Calculations on monoclinic ScNa2SbSe2S2 [P2/m, #10] with r²SCAN yield a volume per atom of 23.0 Å^3/atom.
With EAM (force field), we obtain for monoclinic CuPt5Co4 [Cm, #8] a volume per atom of 12.9 Å^3/atom.
With r²SCAN, we obtain for tetragonal AlSc2N3 [I4/mmm, #139] a volume per atom of 10.5 Å^3/atom.
Calculations on rhombohedral In3AlCu4La3 [R3m, #160] with PBEsol yield a volume per atom of 21.8 Å^3/atom.